| compound | space group | case | functional | remark | result | measured |
|---|---|---|---|---|---|---|
| VNi5 | C2/m | at the lattice parameters of TiNi5 | r2SCAN+rVV10 | - | electronic DOS in a window of about ±0.2 eV centered on the Fermi energy 1.051 states/eV per atom | - |
| Ca3MgO12 | C2 | - | DFT-LDA | - | m_e* 1.88 m_0 | - |
| TaWS5 | C2/c | - | mBEEF | - | average volume per atom 21.3 Å³ per atom | - |
| Lu2S3 | Pnma | under uniaxial strain of -1% in the [001] direction | r2SCAN meta-GGA | - | a-axis lattice constant 10.45 angstrom; b-axis length 3.778 angstrom; cell parameter along the c axis 10.28 angstrom; density 7.303 g/cm^3; average nearest-neighbor distance 2.714 angstrom; minimum first-shell coordination distance d_min of S 2.687 angstrom | unstrained Lu2S3 (rhombohedral, R-3c): density 6.26 g/cm³ (298 K) |
| InCoSb | F-43m | - | DFT (PBEsol) | - | wavenumber of the lowest-lying optical phonon at the Brillouin zone centre (negative if imaginary) 144.8 cm-1 | - |
| Sr2Mo2NO5 | P4/mmm | - | vdW-DF3-opt1 | - | average volume per atom 12.4 Å³ per atom | - |
| Nb6NiCu | Pm-3 | - | SevenNet-l3i5 (machine-learned potential) | - | Voigt–Reuss–Hill shear modulus 48.97 GPa; E_Hill 134.4 GPa; elastic modulus C11 270.9 GPa; elastic modulus C12 127.9 GPa; elastic modulus C44 37.86 GPa; Hill-averaged Poisson ratio 0.372 | - |
| Sc2Ti2CrAl3 | I-4m2 | - | DFT-LDA | doubtful: it includes the strain energy of another functional's geometry | ΔE_f -0.26 eV atom⁻¹ | - |
| CoCuSb | F-43m | - | optPBE-vdW | - | calculated electronic band gap 0.00 eV | - |
| TaRuCo | P63/mmc | - | r2SCAN-L | - | average volume per atom 13.8 Å³ per atom | - |
| Sn4HfS4Se6 | P3m1 | - | rev-vdW-DF2 | - | average volume per atom 24.8 Å³ per atom | - |
| TaRuNiPt | Pmmm | - | r2SCAN meta-GGA | - | average volume per atom 14.1 Å³ per atom | - |
| Ca4Ni4Cd | C2/m | - | MACE-MPA-0 (machine-learned potential) | - | wavenumber of the lowest-lying optical phonon at the Brillouin zone centre (negative if imaginary) 71.03 cm-1 | - |
| Cs4Sr2Cl4IBr3 | Amm2 | - | DFT (PBEsol) | - | ΔE_f -2.16 eV atom⁻¹ | - |
| Li3AsO4 | P-43n | ε_biax = +3% in the (001) plane, all other strains zero | HSE06 hybrid DFT | - | calculated electronic band gap 5.82 eV | - |
| CsRbZnFeH6 | P3m1 | - | optB88-vdW | doubtful | m_h* (harmonic average over directions) 8.605 m_0 | - |
| Mg2Ge3 | C2/m | - | optB86b-vdW | - | ΔE_f -0.04 eV atom⁻¹ | - |
| ZnSnP14 | Pnma | under uniaxial strain of -1.5% in the [010] direction | DFT (PBEsol) | without LO-TO splitting | highest-frequency Γ mode without LO–TO splitting 477 cm-1 | - |
| Ba2SrWO6 | C2/m | biaxially strained by +0.75% in the (010) plane | PET-OMAD-S (machine-learned potential) | - | average volume per atom 15.7 Å³ per atom | - |
| Ta4IrCd3 | Pmmm | - | r2SCAN meta-GGA | - | average volume per atom 17.8 Å³ per atom | - |
| In2Ga2Te3S | Cm | - | r2SCAN meta-GGA | doubtful: the cells may differ in a second way, such as a distortion that only some of them made, so their differences needn't come from the stated change | E − E(Fmm2 ordering) -0.220 meV per atom | - |
| SrAu4Sb2 | R-3m | - | PET-MAD-S 1.6 (machine-learned potential) | - | average volume per atom 23.7 Å³ per atom | - |
| NbIrCoCu | F-43m | - | r2SCAN meta-GGA | - | bulk modulus K 247 GPa | - |
| Ti2CoPd2Si4 | P-3m1 | +0.8% uniaxial strain along [11-20] | HISS | - | calculated electronic band gap 0.00 eV | - |